{"formula": "a-InGaZnO4 (low density, 5.53 g/cc)", "case": "O atom (bonded to 1 Ga and 2 Zn; 3.54 Å from the defect) at an O vacancy holding one H (charge -1; as H on metal; the missing O was bonded to 1 In, 2 Ga and 1 Zn; nearest metals Ga at 1.8 Å, In at 2.5 Å, Ga at 2.5 Å, Zn at 2.7 Å and Zn at 2.9 Å)", "xc": "HSE06 on r²SCAN geometries", "remark": "such values missed their lab check; a learned potential made the glass; it may ionize in a larger cell; metals trap two of the electrons, and in HSE06 such forms are almost never as stable as charge +1; includes a lasting rearrangement of the glass", "¹⁷O NMR quadrupolar coupling parameter C_Q [MHz]": -4.91}